Computed values

r²SCAN run on ordered In0.5Ga0.5As0.25P0.5Sb0.25 (No. 3), at 2 GPa finished: a-axis lattice constant = 5.818 angstrom, cell length b = 5.877 angstrom, c = 5.832 angstrom, ρ_calc = 5.227 g/cm3, nearest-neighbor distance averaged over all atoms = 2.467 angstrom, shortest As–neighbor distance in the first coordination shell = 2.474 angstrom
r²SCAN run on MgTe (No. 216) finished: bulk elastic modulus = 38 GPa